DFT results

rock-salt CaO with 2 Sr for Ca in 16 formula units (one quasi-random cell, stress-free, space group Fmmm, pseudocubic axes a ≤ b ≤ c, single domain at 0 K and fixed strain) was studied in PBEsol (remark: the same calculation in r2SCAN+rVV10 missed its lab check), where its avg. static dielectric constant κ equals 17.1, its ε_s along a equals 17.1, its ε_b(0) equals 17.1 and its c-axis static κ equals 17.3.
An O atom (neighbours Zn at 1.89 Å (which has 3 O), Zn at 1.91 Å (4 O), Zn at 1.92 Å (4 O); 2.89 Å from the defect) at an O vacancy holding one H (charge -1; as H on metal; the missing O was bonded to 1 In and 3 Zn; nearest metals Zn at 1.5 Å, Zn at 1.9 Å, In at 2.2 Å, Zn at 2.7 Å and Zn at 2.9 Å) in a-InZnO (In:Zn = 1:3) was studied in HSE06 ΔSCF on r²SCAN geometries (remark: not checked against measurements; a learned potential made the glass; it may ionize in a larger cell; metals trap two of the electrons, and in HSE06 such forms are almost never as stable as charge +1; without the cell's charged background, about 0.2 eV higher per unit of positive charge), where its XPS chemical shift ΔE_b of the O 1s level relative to its mean in the defect-free film equals -0.16 eV.
Within r2SCAN, O interstitial (O_i) near the interface, o-Hf₀.₅Zr₀.₅O₂(100) on a-SiO₂ (1.3 Å into the amorphous SiO2 from interface 1, bonded to 1 O + 1 Si at charge 0, bonded to 1 Hf + 1 Si at charge -2, Fermi level at the VBM of orthorhombic Hf0.5Zr0.5O2, against O2 molecules) (remark: one site in one model; not checked against measurements) is found to have a formation energy for a defect charge of 0 of 0.87 eV, a formation energy for a defect charge of -1 of 2.63 eV and a formation energy for a defect charge of -2 of 3.47 eV.
Cr on Hf's site in monoclinic HfO2 (P21/c) (charge -1, 3 unpaired electrons, no free-carrier scattering, 1e20 defects/cm³) was studied in PBEsol (partly with r²SCAN force constants) + T-matrix and Boltzmann transport (remark: the same calculation in r2SCAN missed its lab check on dopants that give free carriers; the defect's scattering is probably a little low; leaves out scattering by the defect's spin or reorientation; the host's anharmonic force constants fit less well than usual), where its mean phonon-defect scattering rate at 1.5 THz (force-constant perturbation only) equals 1.4 ns⁻¹, its mean phonon-defect scattering rate at 2 THz (force-constant perturbation only) equals 6.3 ns⁻¹, its mean phonon-defect scattering rate at 3 THz (force-constant perturbation only) equals 48 ns⁻¹, its mean phonon-defect scattering rate at 4 THz (force-constant perturbation only) equals 48 ns⁻¹, its mean phonon-defect scattering rate at 6 THz (force-constant perturbation only) equals 48 ns⁻¹ and its mean phonon-defect scattering rate at 8 THz (force-constant perturbation only) equals 62 ns⁻¹.
Within r²SCAN+rVV10, a wurtzite Al₀.₆₇Sc₀.₃₃N(0001) film sandwiched between Ti-terminated TiN(111) electrodes under short-circuit conditions (8 cation planes thick, ordered alloy with zigzag chains of the rarer cation, rock-salt TiN strained to fit the film, abrupt single-domain model, with 1/3 N removed and 1/3 O added for each outermost cation at its top interface, polarized away from the top interface) (remark: not checked against measurements; the electrode is strained by up to 5.6%) is found to have a change in the top electron barrier on going from the stoichiometric to the off-stoichiometric interface of -0.33 eV.
Within r2SCAN, a C-on-Al substitution in wurtzite AlN (N↑ − N↓ equivalent to 1 μB at q = +2 and 0 μB at q = +1) (remark: one vibration describes it poorly; one charge would lose its carrier to a band; such values missed their lab check) is found to have an effective harmonic phonon energy of the q = +2 potential energy curve in the +2/+1 configuration coordinate diagram of 51 meV, a Huang–Rhys factor in charge state +1, starting from the geometry of charge state +2 of 17, an effective harmonic phonon energy of the q = +1 potential energy curve in the +2/+1 configuration coordinate diagram of 72 meV and a PL band width W(0 K) for electron capture by the +2 state of 0.42 eV.
The reaction La-O + H2S → La-SH + H-O of one molecule with one La-O bond in amorphous La2Si2O7 (lowest found in a search over such bonds) was studied in rev-vdW-DF2 on r²SCAN+rVV10 geometries (remark: the same calculation in r2SCAN+rVV10 missed its lab check on reaction energies; a learned potential made the glass; the search is unsure in glasses with a metal; the attacked bond doesn't fully break), where its E(product) − E(empty glass) − E(free molecule) equals -0.99 eV.
A La-on-Be substitution in α-BeO (charge state +1, free-carrier scattering neglected, defect concentration 1 × 10²⁰ cm⁻³, directionally averaged) was studied in PBEsol (partly with r²SCAN force constants) + T-matrix and Boltzmann transport (remark: the same calculation in r2SCAN missed its lab check on dopants that give free carriers), where its κ_L (300 K, defect mass perturbation only) equals 183 W/m·K.
Within r2SCAN, the complex formed by a Ga-on-Si substitution and a N-on-O substitution in alpha-quartz SiO₂ (lowest formation energy configuration for each q) (remark: not checked against measurements) is found to have a charge-state transition level (0/−1) referenced to the VBM of 2.08 eV, a shift per unit pressure of the (0/-1) defect level measured from the valence band edge, E_T − E_V of -8 meV/GPa and a pressure coefficient of the depth of the (0/-1) charge transition level below the conduction band edge of 101 meV/GPa.
Within optB88-vdW//rev-vdW-DF2, the reaction TiCpCl3* → TiCl3* + (Cp)* on Al-terminated Al3Ti(110) precovered with 5.0 C2H5 per nm² (1.4 nm² surface supercell) (remark: the same calculation in rev-vdW-DF2 missed its lab check on clean surfaces' barriers; the program warned about an electronic state; the layer rearranges into a higher form than its reference, and a lower one may exist; a lower path, on which other bonds change too, may exist) is found to have an E_a from the adsorbed reactant of 3.69 eV and a saddle-point energy with respect to the gaseous reactant of 3.04 eV.
Within optB86b-vdW, a ZrS₂ monolayer on a polar CuGaP₂Se₆ monolayer (cells: √3×√3 on 1×1, rotation: 30°, strained to fit: polar layer, its dipole: toward ZrS₂, its contact side: with Cu) (remark: not checked against measurements; sensitive to the choice of valence shells) is found to have an interlayer cohesive energy of 22.78 meV Å⁻² and an interlayer separation measured between the facing planes of atoms of 3.060 angstrom.
Within r2SCAN, a self-supporting film (orientation (110), thickness 1.69 nm) of cubic Al₂Sc (Fd3̄m, no. 227) (atomic layers: 13, termination: Al on both faces) (remark: not checked against measurements) is found to have an E − E_bulk per atom (0 K, μ of excess atoms set to that of metallic Al) of 0.191 eV per atom and a nominal-area surface energy γ (0 K, excess atoms at the chemical potential of bulk Al metal) of 1.44 J m⁻².
Within rev-vdW-DF2//r²SCAN+rVV10, MeOH adsorbed on bare 4H-SiC(11-20) (0.93 intact molecules per nm²) (remark: the same calculation in r2SCAN+rVV10 missed its lab check; at best metastable, as a reacted form is lower in r2SCAN+rVV10) is found to have an adsorption energy, defined as E(adsorbate/surface) − E(surface) − E(free adsorbate) of -1.63 eV.
the reaction Ir(hfac)* + H* → Ir* + Hhfac* on Ir(100) (Hhfac: hexafluoroacetylacetone (enol), hfac: hexafluoroacetylacetonate) was studied in harmonic transition-state theory on rev-vdW-DF2 (remark: this method missed its lab check on barriers; only an estimate, as no saddle converged), where its log10 of the forward reaction rate per site in s⁻¹ at unit coverages and 200 °C equals 1.1, its log10 of the forward reaction rate per site in s⁻¹ at unit coverages and 300 °C equals 3.3, its log10 of the forward reaction rate per site in s⁻¹ at unit coverages and 400 °C equals 4.9 and its log10 of the backward rate constant in site⁻¹ s⁻¹ at 300 °C and unit coverages equals 4.2.
a single W adatom on Mo(110) with Ge in a quarter of its top layer was studied in RPBE (remark: the same calculation in r2SCAN+rVV10 missed its lab check on metal adatoms; the added element's arrangement is assumed), where its atomic adsorption energy with respect to the isolated atom (negative means binding) equals -5.223 eV.
A Zn atom (bonded to 4 O; 3.26 Å from the defect) at an O vacancy holding one H (charge -1; as H on metal; the missing O was bonded to 1 In and 2 Zn; nearest metals Zn at 1.2 Å, In at 1.8 Å, Zn at 2.0 Å, Zn at 3.2 Å and Zn at 3.3 Å) in amorphous InGaZnO_x (In/Ga/Zn molar ratio 2/1/3) was studied in LAK on r²SCAN geometries (remark: such values missed their lab check; a learned potential made the glass; it may ionize in a larger cell; metals trap two of the electrons, and in HSE06 such forms are almost never as stable as charge +1), where its ⁶⁷Zn quadrupolar coupling constant C_Q equals -29.5 MHz.
A self-supporting film (orientation (0001), thickness 5.1 nm) of hexagonal Ti (P6₃/mmc, no. 194) (22-layer slab) was studied in r2SCAN (remark: magnetic here, unlike the bulk, perhaps spuriously; functionals differ widely on its moments), where its DOS at E_F equals 0.794 states/(eV atom).
a single B-for-Ta substitution 3.7 Å deep in the N-terminated ε-TaN(101̄1) slab (B shifts off the site during geometry optimization) was studied in rev-vdW-DF2, where its B–Ta nearest-neighbour distance equals 2.30 angstrom.
Within DD-PBE0 on HSE06 geometries, a Co-on-Ti substitution in anatase TiO₂ (charge -1, spin 2, about Cs symmetry, nucleus: O with 2 Ti at 1.86 to 1.94 Å and 1 Co at 1.99 Å, 1.99 Å from the atom with the most spin, mean of 2 alike) is found to have an isotropic ¹⁷O HFCC of -17.0 MHz, an anisotropic ¹⁷O hyperfine coupling constant b (A∥ = a + 2b) of -2.92 MHz, a ¹⁷O quadrupolar coupling constant C_Q of -1.79 MHz and a site spin magnetisation (Voronoi-cell integration) of 0.088 electrons.
Co on Ga's site at the threading screw (c-type) dislocation in GaN (P63mc) (Burgers vector [0001], line along [0001], lowest core structure found, one defect per 10.4 Å of line) was studied in r2SCAN, where its d_min(Co–X) in bulk, X = any neighboring atom, charge state -1 equals 2.01 angstrom, its Löwdin charge of Co in the bulk, charge state -1 equals 1.22 e and its Hirshfeld magnetic moment of Co in the bulk in charge state -1 equals 2.50 μB.
Vacancy-mediated Rh diffusion in cubic TiC (Fm3̄m, no. 225) (substitutional on the Ti site, paired with V_Ti) was studied in optB86b-vdW on r²SCAN geometries (remark: the same calculation in r2SCAN missed its lab check; an upper bound; a lower path may be missing), where its E_a for diffusion at constant c_v equals 4.30 eV.
Au on Si's site next to interstitial Fe in diamond cubic Si (Fd-3m) (charge -1, spin 2, about Cs symmetry, nucleus: Si with 4 Si at 2.36 Å, 6.05 Å from the atom with the most spin, mean of 2 alike) was studied in DD-PBE0 on HSE06 geometries (remark: the ground state is unsure), where its site spin magnetisation (Voronoi-cell integration) equals 0.019 electrons.
The reaction C2H5* + H* → C2H6(g) (recombinative desorption) at two top atoms that face each other across a trough (Ga-C2H5 and As-H) on otherwise clean (110)-oriented GaAs surface (surface cell area 1.35 nm²) was studied in RPBE//r²SCAN+rVV10 (remark: r2SCAN+rVV10 missed its lab check on barriers), where its activation energy barrier (E_a) equals 1.09 eV and its reverse activation barrier measured from the adsorbed final state equals 2.07 eV.
Within r2SCAN, an O atom (bonded to 1 Ga and 2 Zn; 3.06 Å from the defect) at interstitial H (charge -1; as H on metal; nearest metals Zn at 1.6 Å, Zn at 1.8 Å, Ga at 2.9 Å, Zn at 3.2 Å and Zn at 3.3 Å) in amorphous Ga-Zn oxide (Ga:Zn = 1:1) (remark: not checked against measurements; a learned potential made the glass; usually not the lowest form at this charge; without the cell's charged background, about 0.2 eV higher per unit of positive charge; with the core hole its sign may differ) is found to have an O 1s binding energy shift in the initial-state approximation, relative to the O mean in the pristine film of -0.20 eV and a ΔE_B(O 1s, initial state) with respect to the same site in the defect-free cell of 0.11 eV.